{"formula": "cleavage of the Zr–O bond by aqueous F⁻ in the Zr(OH)₃-OZr(OH)₃ cluster model of ZrO₂", "case": "1 further explicit water, [etchant] = 1 M, path with the metal binding the incoming group first", "xc": "LC-ωPBE-D3(BJ)/SMD//B3LYP-D4", "remark": "this method missed its lab check; the change with temperature is unreliable; the metal has fewer neighbors than in many solids, so may react far more easily than its film; the metal may hold too few waters; with so few waters the barrier may be far off; ωB97M-V's barriers on metals are below measured ones; forms with a further bridge, which can be much lower, were left out", "decadic logarithm of the Eyring–Polanyi rate per bond in s⁻¹ at 80 °C with etchant at 1 mol dm⁻³": 3.5}